Simulation summary

With PBEsol+DMFT, we obtain for La$_3$Ru$_2$Ge$_3$ (C2/m) a largest lasting magnetic moment of any d shell in the paramagnetic regime of 0.047 μ_B, a largest instantaneous d-shell moment m$_{inst}$ of 1.474 μ_B and a mass enhancement m*/m of 1.056. With PBEsol+DMFT, we obtain for Ti2FeN (P63/mmc) (on the lattice of Hf2FeN) a largest lasting magnetic moment of any d shell in the paramagnetic regime of 1.528 μ_B, a largest instantaneous d-shell moment m$_{inst}$ of 2.291 μ_B and a mass enhancement m*/m of 2.524. With PBEsol+DMFT, we obtain for manganese disulfide (P6$_3$mc) (-1.2% biaxial strain in the (0001) plane) a largest lasting magnetic moment of any d shell in the paramagnetic regime of 2.766 μ_B and a largest instantaneous d-shell moment m$_{inst}$ of 3.069 μ_B. With PBEsol+DMFT, we obtain for FeRu$_4$In$_5$ (P4/mmm) (at 10 GPa) a largest lasting magnetic moment of any d shell in the paramagnetic regime of 1.829 μ_B, a largest instantaneous d-shell moment m$_{inst}$ of 2.300 μ_B and a mass enhancement m*/m of 2.455. With PBEsol+DMFT, we obtain for Ti5Si (P-62m) (at 5 GPa) a largest lasting magnetic moment of any d shell in the paramagnetic regime of 0.148 μ_B, a largest instantaneous d-shell moment m$_{inst}$ of 1.668 μ_B and a mass enhancement m*/m of 1.190. Calculations on Rb$_2$MnF$_5$ (P4/mmm) with PBEsol+DMFT yield a largest lasting magnetic moment of any d shell in the paramagnetic regime of 3.915 μ_B and a largest instantaneous d-shell moment m$_{inst}$ of 3.966 μ_B. With PBEsol+DMFT, we obtain for CoAu2Ni2 (I4mm) (on the lattice of CoPd2Ni2) a largest lasting magnetic moment of any d shell in the paramagnetic regime of 1.251 μ_B, a largest instantaneous d-shell moment m$_{inst}$ of 1.708 μ_B and a mass enhancement m*/m of 3.084. With PBEsol+DMFT, we obtain for YFe2S6 (P-31m) a largest lasting magnetic moment of any d shell in the paramagnetic regime of 0.356 μ_B, a largest instantaneous d-shell moment m$_{inst}$ of 1.677 μ_B and a mass enhancement m*/m of 1.380. Calculations on HfZr$_2$VN$_4$ (Cm) (+0.75% uniaxial strain along [100]) with PBEsol+DMFT yield a largest lasting magnetic moment of any d shell in the paramagnetic regime of 1.995 μ_B and a largest instantaneous d-shell moment m$_{inst}$ of 2.457 μ_B. With PBEsol+DMFT, we obtain for WMo$_2$IrO$_8$ (P2/m) a largest lasting magnetic moment of any d shell in the paramagnetic regime of 0.491 μ_B, a largest instantaneous d-shell moment m$_{inst}$ of 1.707 μ_B and a mass enhancement m*/m of 1.510. Calculations on Ti$_2$Mo$_5$Co (Pmmm) with PBEsol+DMFT yield a largest lasting magnetic moment of any d shell in the paramagnetic regime of 0.554 μ_B, a largest instantaneous d-shell moment m$_{inst}$ of 1.775 μ_B and a mass enhancement m*/m of 1.383. Calculations on Cu$_5$Rh$_7$ (P3m1) with PBEsol+DMFT yield a largest lasting magnetic moment of any d shell in the paramagnetic regime of 0.229 μ_B, a largest instantaneous d-shell moment m$_{inst}$ of 1.310 μ_B and a mass enhancement m*/m of 1.251.